DFT results

Si(100)-(2×1), with one Cl on each dimer atom, recoil ejection of Cl from the surface, kick 50° from the outward normal at a random open azimuth to the Cl atom, which has 1 Cl-Si bond to the surface and is outermost, 1.18 nm² cell at 0 K
functional: r²SCAN molecular dynamics
remark: not checked against measurements
outward kinetic energy of escaped chlorine (estimated, 5.899 eV recoil): 0.12 eV
outward kinetic energy of escaped chlorine (estimated, 9.318 eV recoil): 2.00 eV

(2×1)-reconstructed Si0.5Ge0.5(100) surface with one H bonded to each dimer atom and 1.6 HCl per nm² added afterward, recoil ejection of Cl from the surface, kick along the outward normal to the Cl atom, which has 1 Cl-Si bond to the surface and is outermost, 1.22 nm² cell at 0 K
functional: r²SCAN molecular dynamics
remark: not checked against measurements
outward kinetic energy of escaped chlorine (estimated, 4.934 eV recoil): 0.15 eV
outward kinetic energy of escaped chlorine (estimated, 6.085 eV recoil): 1.50 eV

chlorinated monoclinic HfO2(-111), with 2.3 terminal Cl and 6.9 bridging Cl per nm², recoil ejection of Cl from the surface, kick 25° from the outward normal at a random open azimuth to the Cl atom, which has 1 Cl-Hf bond to the surface and is outermost, 1.31 nm² cell at 0 K
functional: r²SCAN molecular dynamics
remark: not checked against measurements; the fragment may still share charge with the slab where its flight was stopped
outward kinetic energy of escaped chlorine (estimated, 6.091 eV recoil): 0.16 eV